{"compound": "AuPt (0001)", "space_group": "R-3m, no. 166", "method": "PET-MAD", "transition-state energy for splitting H2O by a learned potential, which relaxed the structures [eV]": 0.61, "adsorption energy of whole H2O by a learned potential, which relaxed the structures [eV]": -0.33, "energy of H2O's fragments side by side by a learned potential, which relaxed the structures [eV]": 0.55}